DFT results

HSE06+D3(BJ) gives a neutral Mo vacancy (site 1 of 2) in TaNbMo2S8 in Pmm2 (24-atom cell, from the pure elements) (remark: doubtful: it includes the strain energy of another functional's geometry) a formation energy of 7.66 eV.
r2SCAN+SOC gives neutral Ti$_{Te}$ (next to 3 Hf) in a sheet of Hf$_{2}$TiSe$_{2}$Te$_{4}$ (supercell of 27 atoms) (remark: doubtful) a work function Φ of 4.35 eV.
DFT (r2SCAN) predicts that Fe$_{Ga}$ (next to 3 As and 1 P) in Ga$_{3}$Al$_{2}$P$_{2}$As$_{3}$ in C2 (1 in every 9 substituted) has a unit-cell edge length a of 12.48 Å, a lattice parameter b of 5.587 Å, a c-axis lattice parameter of 8.826 Å, a mean distance between the dopant and its 4 nearest neighbours of 2.407 Å and a ΔV$_{atom}$/V$_{atom}$ of -0.099 %.
MACE-MPA-0 (machine-learned potential) predicts that P$_{O}$ (site 1 of 3) in Mg$_{5}$ZnO$_{6}$ in R32 (1 in every 24 substituted) has an energy of substitution of 7.89 eV.
WC predicts that InAl$_{4}$Sb$_{5}$(100) surface in I$\bar{4}$m2 (4.4 Å thick) (remark: doubtful: it includes the strain energy of another functional's geometry) has an E$_{surf}$ of 0.53 J/m².
DFT (r2SCAN) gives MgPb$_{2}$SSe$_{2}$(11$\bar{2}$0) surface in P3m1 (8.2 Å thick) a valence band maximum below the vacuum level of 5.14 eV.
DFT (PBEsol) gives the (001) surface of MgScGa in Pnma (16.6 Å film) a work function Φ of 3.91 eV.
r2SCAN+SOC predicts that neutral S$_{Au}$ in AuCu$_{2}$AlS$_{4}$ in I$\bar{4}$2m (supercell of 32 atoms) has a density of states within about 0.4 eV of the Fermi energy of 0.588 states/eV per atom.
DFT (r2SCAN) gives InGaAl3Sb5 in P1 a unit-cell edge length a of 4.413 Å, a lattice parameter b of 6.252 Å and a c-axis lattice parameter of 11.68 Å.
optB88-vdW predicts that Zr$_{Ta}$ in TaNb$_{5}$As$_{2}$P$_{4}$ in P1 (1 in every 4 substituted) (remark: doubtful: it includes the strain energy of another functional's geometry) has an energy of substitution of -0.62 eV.
HSE06+D3(BJ) gives an isolated sheet of YInSe$_{3}$ in R3m (1-layer slab) (remark: doubtful) a valence band maximum below the vacuum level of 5.36 eV.
DFT (PBEsol) gives Ni$_{5}$In$_{3}$Sn$_{2}$(010) surface in Cmcm (12.7 Å thick) (remark: doubtful) a density of states within about 0.2 eV of the Fermi energy of 0.531 states/eV per atom.
DFT (r2SCAN) gives the (100) surface of Sr2As in I4/mmm (4.8 Å film) a mean nearest-neighbour distance of 3.122 Å, a geometric slab thickness excluding atomic radii of 4.769 Å and a minimum interatomic distance of 3.068 Å.
r2SCAN+SOC gives neutral H$_{i}$ in ZrTa$_{2}$ in Fd$\bar{3}$m (supercell of 24 atoms) a density of states within about 0.4 eV of the Fermi energy of 1.524 states/eV per atom.
DFT (r2SCAN) predicts that MgPb$_{4}$S$_{2}$Se$_{3}$(11$\bar{2}$0) surface in R3m (8.3 Å thick) (remark: doubtful: the cells may differ in a second way, such as a distortion that only some of them made, so their differences needn't come from the stated change) has an E$_{surf}$ of 0.27 J/m².
HISS predicts that a neutral V vacancy in Ba2V2O5 in P4/mmm (36-atom cell) has a M$_{tot}$ per cell of 11 μB and a highest spin moment of any atom of 1.674 μB.